Simulation summary

TaTiRh6 (space group Fm-3m) by PET-OMAD-S (machine-learned potential) => formation energy -0.6 eV per atom